{"compound": "clean Si(001)-2×1 with rebonded SB steps", "system": "reaction SiH4(g) → SiH3* + H* (dissociative adsorption) at two neighbouring rebonded atoms at a step's foot (bare Si and bare Si), 4.73 nm² cell", "method": "r2SCAN+rVV10", "remark": "not checked against measurements; a structure isn't fully relaxed; the steps were kept buckled, though a level form with spins is lower in some methods", "reaction energy relative to the separated reactants [eV]": -2.44}
{"compound": "(101) surface of α-cristobalite SiO2 with a single-silanol density of 4.9 nm⁻²", "system": "O atom (in a molecule with no bond to the surface; bonded to C; accepting 2 H bonds from O) of intact adsorbed HCOOH, adsorbed at an areal density of 0.61/nm²", "method": "r2SCAN ΔSCF on r2SCAN+rVV10 geometries", "remark": "not checked against measurements", "O 1s core-level shift (CLS) from the line of O bound to C in gas-phase HCOOH [eV]": -0.15, "initial-state contribution to the oxygen 1s chemical shift from oxygen bonded to carbon in HCOOH vapour [eV]": 0.92, "core-hole screening part of the O 1s CLS relative to O bonded to C in an isolated HCOOH molecule [eV]": -1.07}